compound, case, method, remark, result
aqueous Ga-N scission with HF as the etching species (Ga(NH2)2(NH3)-NHGa(NH2)2(NH3) cluster for GaN), "extra explicit waters: 3, etchant: 1 M, path: new group binds to the metal first", ωB97M-V/C-PCM//B3LYP-D4, "this method missed its lab check; the metal has fewer neighbors than in many solids, so may react far more easily than its film; the metal may hold too few waters; ωB97M-V's barriers on metals are below measured ones; forms with a further bridge, which can be much lower, were left out", Gibbs free energy barrier at 25 °C (largest rise from the reactants or any preceding minimum) 65.6 kJ mol⁻¹; log10 of the per-bond transition state theory rate in s⁻¹ at 25 °C in 1 M etchant 1.3
the aqueous cleavage of the Si-F bond of Si(SiH3)3-F (a cluster model of silicon after a halogen's etch) by water, "6 further explicit waters, in pure water, associative path", ωB97M-V/C-PCM//B3LYP-D4, "this method missed its lab check; rough, as its top isn't a saddle", Gibbs free energy barrier at 25 °C (largest rise from the reactants or any preceding minimum) 80.3 kJ mol⁻¹; log10 of the per-bond transition state theory rate in s⁻¹ at 25 °C in pure H2O -1.3
Ti–N bond cleavage in TiF3-NH2 (a cluster model of an oxidized titanium nitride surface) by H3PO4 in aqueous solution, "extra explicit waters: 3, etchant: 1 M, path: new group binds to the metal first", ωB97M-V/SMD//B3LYP-D4, "this method missed its lab check; the metal has fewer neighbors than in many solids, so may react far more easily than its film; the metal may hold too few waters; ωB97M-V's barriers on metals are below measured ones", Gibbs free energy barrier at 25 °C (largest rise from the reactants or any preceding minimum) 50.6 kJ mol⁻¹; log10 of the per-bond transition state theory rate in s⁻¹ at 25 °C in 1 M etchant 3.9
Si-Si bond oxidation by H2O2 in water (silicon cluster model SiH(SiH3)2-SiH3), "6 extra explicit H2O, [etchant] = 1 M, one-step oxidation, not the lowest path found", PBE0-D3(BJ)/SMD//B3LYP-D4, this method missed its lab check, Gibbs free energy barrier at 25 °C (largest rise from the reactants or any preceding minimum) 111.5 kJ mol⁻¹
HF-induced splitting of GeH(SiH3)2-SiH3 (SiGe model cluster) at its Ge–Si bond with H3O⁺ as co-reactant under aqueous conditions, "3 additional explicit waters, 1 M preassociated etchant, dissociative mechanism", ωB97M-V/SMD//B3LYP-D4, this method missed its lab check; ωB97M-V's barriers for Ge and SiGe are far above those from measured etch rates, Gibbs free energy barrier at 25 °C (largest rise from the reactants or any preceding minimum) 188.2 kJ mol⁻¹; log10 of the pseudo-first-order Eyring rate constant per bond in s⁻¹ at 25 °C and 1 mol/L preassociated etchant -20.2
hydrolytic cleavage of the silicon–carbon bond of the low-k organosilicate model compound Si(OH)3-CH3 by H3O⁺ in aqueous acid, "4 additional explicit waters, etchant concentration 1 mol/L, direct mechanism with no adduct formation, alternative to the lowest-energy path located", ωB97M-V/SMD//B3LYP-D4, "this method missed its lab check; probably too high, as the hydronium must stay beside the bond", Gibbs free energy barrier at 25 °C (largest rise from the reactants or any preceding minimum) 173.5 kJ mol⁻¹
the aqueous oxidation of the Si-Si bond of Si(OH)3-SiH2SiH3 (a cluster model of silicon) by peracetic acid, "3 further explicit waters, etchant at 1 mol/L, multistep oxidation", r2SCAN-D4/SMD//B3LYP-D4, this method missed its lab check, Gibbs free energy barrier at 25 °C (largest rise from the reactants or any preceding minimum) 55.7 kJ mol⁻¹; log10 of the per-bond transition state theory rate in s⁻¹ at 25 °C in 1 M etchant 3.0
Sn-O bond breaking by aqueous HF/H3O⁺ etchant in the SnF3-OSi(OH)3 cluster model of Sn silicate, "pathway via initial coordination of the entering group to the metal, an alternative to the lowest one located, 3 additional explicit waters, preassembled etchant at 1 mol/L", ωB97M-V/SMD//B3LYP-D4, "this method missed its lab check; the metal has fewer neighbors than in many solids, so may react far more easily than its film; the metal may hold too few waters; ωB97M-V's barriers on metals are below measured ones; forms with a further bridge, which can be much lower, were left out", Gibbs free energy barrier at 25 °C (largest rise from the reactants or any preceding minimum) 40.0 kJ mol⁻¹
splitting of the silicon–hydrogen bond of SiH(SiH3)F–H (a cluster mimicking silicon) by the F⁻ anion in water, "3 additional explicit water molecules, 1 M etchant, associative mechanism", LC-ωPBE-D3(BJ)/SMD//B3LYP-D4, this method missed its lab check, Gibbs free energy barrier at 25 °C (largest rise from the reactants or any preceding minimum) 97.9 kJ mol⁻¹; log10 of the per-bond transition state theory rate in s⁻¹ at 25 °C in 1 M etchant -4.4
Si–O bond scission by water in the low-k SiOCH cluster model Si(CH3)(OH)2–OSiH3 under aqueous conditions, "pure water, 6 explicit water molecules added, direct adduct-free alternative to the lowest pathway identified", LC-ωPBE-D3(BJ)/SMD//B3LYP-D4, this method missed its lab check, Gibbs free energy barrier at 25 °C (largest rise from the reactants or any preceding minimum) 108.5 kJ mol⁻¹
Si-O cleavage by aqueous HF/HCl in a Si(OSiH3)3-OSiH3 cluster representing SiO2, "reactants plus 3 explicit H2O, preformed etchant complex conc. 1 M, associative mechanism, alt. to lowest path found", r2SCAN-D4/SMD//B3LYP-D4, this method missed its lab check, Gibbs free energy barrier at 25 °C (largest rise from the reactants or any preceding minimum) 77.0 kJ mol⁻¹
oxidative attack of H2O2 on the In–As bond of the In(OH)2(H2O)–AsH2 cluster model of InAs in water, "1 M etchant solution, multistep oxidation mechanism, no additional H₂O modeled explicitly", ωB97M-V/C-PCM//B3LYP-D4, "this method missed its lab check; B3LYP-D4 and ωB97M-V disagree, so the saddle may be misplaced; probably too high, as this functional overestimates saddles with a long O-O bond; the metal has fewer neighbors than in many solids, so may react far more easily than its film; the metal may hold too few waters; ωB97M-V's barriers on metals are below measured ones", Gibbs free energy barrier at 25 °C (largest rise from the reactants or any preceding minimum) 134.4 kJ mol⁻¹; log10 of the per-bond transition state theory rate in s⁻¹ at 25 °C in 1 M etchant -10.8
"TaO(OH)2-NHTaO(OH)2 + HO2⁻ in water, Ta-N cleavage with the O-O bond of HO2⁻ preserved (cluster model of the oxidized surface of a nitride of Ta)", "extra explicit waters: 3, etchant: 1 M, path: new group binds to the metal first", r2SCAN-D4/SMD//B3LYP-D4, "this method missed its lab check; the metal has fewer neighbors than in many solids, so may react far more easily than its film; the metal may hold too few waters; ωB97M-V's barriers on metals are below measured ones; forms with a further bridge, which can be much lower, were left out", Gibbs free energy barrier at 25 °C (largest rise from the reactants or any preceding minimum) 60.1 kJ mol⁻¹; log10 of the per-bond transition state theory rate in s⁻¹ at 25 °C in 1 M etchant 2.3
the aqueous oxidation of the Si-Si bond of Si(SiH3)2F-SiH3 (a cluster model of silicon) by ClO⁻, "3 further explicit waters, etchant at 1 mol/L, multistep oxidation", ωB97M-V/SMD//B3LYP-D4, "this method missed its lab check; rough, as its top isn't a saddle; only the oxidant's O transfer was searched, and its Cl transfer may be much faster", Gibbs free energy barrier at 25 °C (largest rise from the reactants or any preceding minimum) 33.6 kJ mol⁻¹; log10 of the per-bond transition state theory rate in s⁻¹ at 25 °C in 1 M etchant 6.9; dilute-limit log k at 25 °C (k = second-order Eyring rate constant per bond in M⁻¹ s⁻¹) 6.9
Si-H bond oxidation of SiH3-H by H2O2/HF in water, "3 more H2O in the explicit shell, preassociated etchant at 1 mol/L, alternative to the lowest route, oxidation via several elementary steps", ωB97M-V/SMD//B3LYP-D4, this method missed its lab check, Gibbs free energy barrier at 25 °C (largest rise from the reactants or any preceding minimum) 140.0 kJ mol⁻¹
the aqueous cleavage of the Ge-Ge bond of Ge(GeH3)(OH)F-GeH3 (a cluster model of germanium) by HF2⁻, "3 further explicit waters, etchant at 1 mol/L, associative path", r2SCAN-D4/SMD//B3LYP-D4, this method missed its lab check; ωB97M-V's barriers for Ge and SiGe are far above those from measured etch rates, Gibbs free energy barrier at 25 °C (largest rise from the reactants or any preceding minimum) 116.3 kJ mol⁻¹; log10 of the per-bond transition state theory rate in s⁻¹ at 25 °C in 1 M etchant -7.6